{"compound": "Lu2TiO5", "space_group": "P2_1/m, No. 11", "system": "neutral Ti(i) defect, 32-atom supercell", "method": "DFT (r2SCAN)", "maximum host-atom displacement Δr_max [angstrom]": 0.362}
{"compound": "K2GeF6", "space_group": "P-3m1, No. 164", "system": "neutral O(i) defect, 27-atom supercell", "method": "DFT-PBEsol", "maximum host-atom displacement Δr_max [angstrom]": 0.920}
{"compound": "Sr2MgIr4Ge3", "space_group": "P-4m2, No. 115", "system": "neutral He(i) defect, 30-atom supercell", "method": "DFT (r2SCAN)", "maximum host-atom displacement Δr_max [angstrom]": 0.341}
{"compound": "KMg2Cd2As3", "space_group": "R-3m, No. 166", "system": "neutral Ar(i) defect, 32-atom supercell", "method": "DFT (r2SCAN)", "maximum host-atom displacement Δr_max [angstrom]": 0.538}
{"compound": "HfZr2MoC4", "space_group": "R3m, No. 160", "system": "neutral V(Hf) defect, 32-atom supercell", "method": "DFT (r2SCAN)", "remark": "doubtful: the cells may differ in a second way, such as a distortion that only some of them made, so their differences needn't come from the stated change", "maximum host-atom displacement Δr_max [angstrom]": 0.174}
{"compound": "AgBiW2O8", "space_group": "C2/m, No. 12", "system": "neutral W(i) defect, 24-atom supercell", "method": "DFT (r2SCAN)", "maximum host-atom displacement Δr_max [angstrom]": 0.621}
{"compound": "Ag2SbBS4", "space_group": "Pmn2_1, No. 31", "system": "neutral V(S) defect (site 1 of 3), 32-atom supercell", "method": "DFT (r2SCAN)", "maximum host-atom displacement Δr_max [angstrom]": 1.075}
{"compound": "KTaS5", "space_group": "P2_1/c, No. 14", "system": "neutral V(S) defect (site 5 of 10), 56-atom supercell", "method": "DFT (r2SCAN)", "maximum host-atom displacement Δr_max [angstrom]": 1.487}
{"compound": "CrFeIr2", "space_group": "Pmm2, No. 25", "system": "neutral C(i) defect, 32-atom supercell", "method": "DFT (r2SCAN)", "remark": "doubtful", "maximum host-atom displacement Δr_max [angstrom]": 0.195}
{"compound": "BaZnGa2Al", "space_group": "I-4m2, No. 119", "system": "neutral Ar(i) defect, 25-atom supercell", "method": "DFT (r2SCAN)", "maximum host-atom displacement Δr_max [angstrom]": 0.910}
{"compound": "Na2AcSbTe4", "space_group": "P2/m, No. 10", "system": "neutral Te(i) defect, 32-atom supercell", "method": "DFT (r2SCAN)", "maximum host-atom displacement Δr_max [angstrom]": 0.645}
{"compound": "HfZrS4", "space_group": "C2/c", "system": "neutral S interstitial, 36-atom cell", "method": "r2SCAN+D3(BJ)", "maximum host-atom displacement Δr_max [angstrom]": 1.075}